Computed values

| Formula | Symmetry | Method | Calculated E_g^dir − E_g (optimally tuned hybrid) [eV] |
|---|---|---|---|
| BiCuO2 | P21/m | an optimally tuned hybrid (PBE-based, with a spin-orbit correction) | 0.47 |